Calculated properties

With r2SCAN, we obtain for the monoclinic Cd2 Rb2 S1 Se2 (110) surface in C2/m, monoclinic (slab thickness = 4.1 Å) an ionization potential of 4.49 eV.
Calculations on the (001) surface of PbF3 in Fm-3m (9.0 Å film) with HSE06 yield an ionization potential of 9.25 eV.
With mBEEF, we obtain for a nanosheet of rhombohedral hafnium tin selenide HfSn2Se6 in R-3, rhombohedral (1 layer thick) an ionization potential of 6.65 eV.
Calculations on the orthorhombic potassium palladium sulfide K2PdS2 (100) surface in Immm, orthorhombic (slab thickness = 10.8 Å) with optB88-vdW yield an ionization potential of 3.10 eV.
Calculations on the tetragonal S4 Te1 Zn5 (100) surface in I-4, tetragonal (slab thickness = 8.7 Å) with r2SCAN+D3(BJ) yield an ionization potential of 5.85 eV.
With rev-vdW-DF2, we obtain for a nanosheet of orthorhombic gold gallium telluride AuGaTe2 in Ibam, orthorhombic (2L) an ionization potential of 5.20 eV.
Calculations on the monoclinic Al1 Ga1 S2 Se1 (010) surface in Cm, monoclinic (slab thickness = 7.5 Å) with PBEsol yield an ionization potential of 6.01 eV.
With PBEsol, we obtain for a (100) surface slab of Ca4 Ge1 S5 (with a thickness of about 9 Å, orientation given in the ordered crystal's own axes) an ionization potential of 4.28 eV.